DFT results

PBE predicts that a Li dopant on a Ni site (Li(Ni)) (site 2 of 5) in monoclinic IrNi5Pd2Si8 in Pm, #6 (20% Li) has an a-axis lattice constant of 5.353 Å, a b-axis length of 3.369 Å, a cell length c of 11.95 Å, a mean distance between the dopant and its 10 nearest neighbours of 2.607 Å and a change in average atomic volume of 1.470 %.

PBE+D3(BJ) predicts that a sheet of monoclinic MoS4Ta in Pm, #6 (2 layers) has an E_vac − E_F of 5.94 eV.

PBE predicts that monoclinic Al3Cu in C2/m, #12 has an electronic DOS in a window of about ±0.4 eV centered on the Fermi energy of 0.349 states/eV per atom.

LDA gives a sheet of HfVS4 in P2/m (1 layer) an electronic DOS in a window of about ±0.2 eV centered on the Fermi energy of 0.591 states/eV per atom, a near-E_F spin polarization of 54.06 % and a highest spin magnetic moment among all atomic sites of 0.718 μB.

HSE06@PBE predicts that the rhombohedral BiLi2NbO6 (11-20) surface in R-3, #148 (5.3 Å film) has an electron affinity of 5.43 eV.

r²SCAN predicts that a sheet of Pt2SSeTe2 (remark: doubtful: the cell and its end members may not have kept one structure) has an alloy formation energy referenced to the corresponding PtSeTe and PtSTe sheets of -2.034 meV per atom.

SevenNet-0 (machine-learned potential) predicts that the trigonal Al2AsInSb2 (11-20) surface in P3m1, #156 (6.6 Å film) has a specific surface energy of 0.36 J/m2.

PET-OMAD-S (machine-learned potential) predicts that neutral antisite Nb on the Al sublattice (Nb(Al)) (next to 8 Al and 4 Ti) in tetragonal Al9Nb3Ti4 in P4/mmm, #123 (32-atom cell, from the pure elements) has an energy of formation of -0.53 eV.

rev-vdW-DF2 predicts that the neutral S vacancy (V(S)) in a sheet of S2Ta (36-atom cell) (remark: doubtful) has an E_vac − E_F of 5.25 eV.

When TaC (phase not stated) is measured, the mean surface energy is 1.29 J/m² (1373 K). CHGNet 0.3.0 (machine-learned potential) predicts that the (001) surface of rock-salt TaC in Fm-3m (11.1 Å film) has a specific surface energy of 0.65 J/m2.

PBE+D3(BJ) gives neutral antisite Sn on the Se sublattice (Sn(Se)) in trigonal S3SeSnTi in P3m1, #156 (24-atom cell) an average outward displacement of the defect's nearest neighbors of 0.066 Å and a largest displacement of a host atom of 0.161 Å.

PBEsol gives the neutral Se vacancy (V(Se)) (site 5 of 9) in trigonal Hf4Se9TeZr in P3m1, #156 (45-atom cell, from the pure elements) (remark: doubtful: it includes the strain energy of another functional's geometry) an energy of formation of 2.99 eV.

PBE predicts that the L12 MnNi3 (111) surface in Pm-3m, #221 (8.2 Å film) has a specific surface energy of 2.03 J/m2.

HSE06 gives the monoclinic SeTe5 (100) surface in C2, #5 (11.8 Å film) an electron affinity of 4.36 eV.

PET-OMat-S (machine-learned potential) predicts that a neutral H interstitial (H(i)) in willemite-II N4Si3 (28-atom cell, N-rich) has an energy of formation of 0.99 eV.

PBEsol predicts that a P dopant on a Se site (P(Se)) (site 2 of 3) in trigonal HgSSeZn in P3m1, #156 (1 in 9) has an a-axis lattice constant of 4.018 Å, a cell length c of 20.25 Å, a mean distance between the dopant and its 4 nearest neighbours of 2.309 Å and a change in average atomic volume of -1.029 %.